[r2SCAN ΔSCF on r2SCAN+rVV10 geometries] bare W(110), surface W atom (bonded to 10 W, and to C of the adsorbate; 0.1 Å above the adsorbate-free surface's top heavy atom) beside intact adsorbed 1,3-dimethylimidazol-2-ylidene, coverage 0.88 per nm² (remark: its lab check passed, but had no case like this): core-level W 4f7/2 binding energy (from the Fermi level, calibrated to one measured line) = 31.18 eV, core-level W 4f7/2 binding-energy shift (relative to the substrate's own line) = -0.21 eV, initial-state part of the W 4f7/2 shift (relative to the substrate's own line) = -0.13 eV, final-state (screening) part of the W 4f7/2 shift (relative to the substrate's own line) = -0.08 eV